Compound  System  Method  Remark  Quadrupole coupling eQVzz/h of ⁶⁹Ga [MHz]  Net spin on the atom (in its Voronoi cell) [electrons]
α-GaN  complex of a manganese dopant on a gallium site and a fluorine dopant on a nitrogen site, charge +2, spin 2, about Cs symmetry, nucleus: Ga with 4 N at 1.93 to 1.98 Å, 3.13 Å from the atom with the most spin, mean of 2 alike  PBEsol on HSE06 geometries  -  13.0  0.005
monoclinic Ga$_2$O$_3$  complex of a native oxygen interstitial and an indium dopant on a gallium site, charge -1, spin 1/2, on the Ga site with 6 O at a mean 2.00 Å, about C1 symmetry, nucleus: Ga with 6 O at 1.85 to 2.10 Å, 3.36 Å from the atom with the most spin  PBEsol on HSE06 geometries  this charge is never the stable one  -24.2  -0.001